Formula  Space group  Method  Result
PaCrRa₂O₆  Fm3̄m, #225  r2SCAN+U  highest NQR line (O) 0.502 MHz
FeRh12B6  Im-3  DFT-r2SCAN  highest NQR line (B) 0.214 MHz
Ra2AgIO6  Fm-3m  DFT-r2SCAN  highest NQR line (O) 2.78 MHz
cesium sodium gadolinium chloride  Fm3̄m, #225  r2SCAN+rVV10  highest NQR line (Cl) 2.69 MHz
Ga₂CdPt₂Li  P3̄m1, #164  DFT-r2SCAN  highest NQR line (Ga) 10.1 MHz
YK₂IO₆  Fm3̄m, #225  DFT-r2SCAN  highest NQR line (O) 2.69 MHz
Ga₄Mn₃AcO₁₂  Im3̄, #204  r2SCAN+U  highest NQR line (O) 1.30 MHz
RhCaKH₆  F4̄3m, #216  DFT-r2SCAN  highest NQR line (H) 0.051 MHz